- tetragonal Cs4NaCuO2Se (P4/mmm, #123): r²SCAN+rVV10 in-plane (ab) hole effective mass 2.2 m₀
- hexagonal EuAu5 (P6/mmm, #191): DFT-r2SCAN Eu 5d partial density of states at the Fermi level per eV per Eu atom 0.55, Eu 4f partial density of states at the Fermi level per eV per Eu atom 0.40, Au 5d partial density of states at the Fermi level per eV per Au atom 0.089
- orthorhombic HfGeTe3 (Pnma, #62): r²SCAN+rVV10 enthalpy of formation -0.58 eV per atom
- orthorhombic Ti2Zn5Sn (Pbam, #55): DFT-r2SCAN n(Ti 3d) per atom summed over filled states 3.4, occupied Ti 3d band center relative to the Fermi level -1.41 eV, n(Zn 3d) per atom summed over filled states 10, occupied Zn 3d band center relative to the Fermi level -7.42 eV, n(Sn 5s) per atom summed over filled states 1.6, occupied Sn 5s band center relative to the Fermi level -8.16 eV
- trigonal Na2PdC2 (P-3m1, #164): DFT-r2SCAN hydrostatic pressure coefficient of the energy gap -2.9 meV/GPa, calculated ∂E_g/∂(ln V) 0.10 eV, calculated hydrostatic deformation potential of the lowest direct gap (dE/d ln V) -0.06 eV, bulk modulus 35.2 GPa
- orthorhombic NbRuB3 (Cmcm, #63): DFT-r2SCAN n(Nb 4d) per atom summed over filled states 4.1, occupied Nb 4d band center relative to the Fermi level -4.37 eV, n(Ru 4d) per atom summed over filled states 7.1, occupied Ru 4d band center relative to the Fermi level -3.45 eV, n(B 2p) per atom summed over filled states 2.5, occupied B 2p band center relative to the Fermi level -5.79 eV
- hexagonal CaHgGe (P63mc, #186): DFT-r2SCAN real part of the dielectric function at 633 nm 24, imaginary part of the dielectric constant at a wavelength of 633 nm 30
- trigonal AgRuTeO6 (P-31c, #163): DFT-r2SCAN net magnetization 0.00 μB per atom